First-principles data

When rhombohedral ordered LaIn<sub>0.5</sub>Ga<sub>0.5</sub>O<sub>3</sub> (R-3) is calculated with revPBE, the volume is 14 Å³ per atom.

We ran PET-MAD-S 1.6 (machine-learned potential) on a (11-20)-oriented PtCoO<sub>2</sub> delafossite surface (slab thickness = 7.1 Å) and found that its surface energy is 2.1 J/m².

When SeS5 (C2) is calculated with PBE+D3(BJ), the mean distance from Se to its 2 nearest neighbours is 2.258 Å and the mean distance from S to its 2 nearest neighbours is 2.113 Å.

We ran LDA on a (110)-oriented tetragonal Fe<sub>2</sub>CoNi surface (P4/mmm) (slab thickness = 8.1 Å) (remark: doubtful: it includes the strain energy of another functional's geometry) and found that its surface energy is 2.5 J/m².

When a neutral vacant Zn site (VZn) in rhombohedral ordered Cd<sub>0.5</sub>Zn<sub>0.5</sub>Te (R3m) (calculated in a cell of 28 atoms) is calculated with PBE, the mean outward shift of the defect site's first shell of neighbours is -0.089 Å and the largest shift of a host atom is 0.256 Å.

When a sheet of Sn2S3Se (Cm) (2 layers) is calculated with r2SCAN+D3(BJ), the mean electron effective mass is 0.36 electron masses.

We ran LDA on tetragonal PbCaZrTiO<sub>6</sub> (I-4) and found that its hole mass (harmonic mean over directions) is 1.215 m_e and its highest zone-centre vibration of the computed cell is 816.4 cm⁻¹.

We ran SevenNet-l3i5 (machine-learned potential) on a (110)-oriented B2 FeAl surface (slab thickness = 6.1 Å) and found that its surface energy is 1.7 J/m².